- Fe1 Mo1 Ta4 in P4/mmm: r²SCAN elastic constant (C11) 365 GPa, elastic constant (C12) 146 GPa, elastic constant (C13) 154 GPa, elastic constant (C33) 330 GPa, elastic constant (C44) 75.3 GPa, elastic constant (C66) 75.3 GPa